## CaOs2B2 (calcium osmium boride) (space group #70)
r²SCAN results
B_0: 181 GPa

## RbAg3HgS2 (rubidium silver mercury sulfide) (space group #164)
HSE results
calculated band gap E_g: 0.89 eV

## TaWS4 (tantalum tungsten sulfide) (space group #6)
r²SCAN+rVV10 results
heat of formation: -1.05 eV per atom

## RuIr2B2 (ruthenium iridium boride) (space group #160)
GGA-PBE results
magnetic moment per atom: 0.00 μB per atom

## Cd2 Po1 Te1 (space group #122)
r²SCAN+rVV10 results
heat of formation: -0.41 eV per atom

## yttrium sulfide (space group #70)
HSE results
calculated minimum direct energy gap: 2.80 eV
measured: Y2S3 (monoclinic, P21/m): band gap = 2.58 eV

## Hf-Ni-Sn compound Hf2Ni2Sn (space group #156)
r²SCAN results
calculated density: 11.12 g/cm³
signed distance to the hull of all other phases (positive above): 143 meV per atom
crystal binding energy relative to isolated atoms: 5.52 eV per atom
Fermi-level density of states: 0.26 per eV per atom

## Gd5Ag2Au8In5 (space group I4/mmm)
r²SCAN results
magnetic moment per atom: 1.08 μB per atom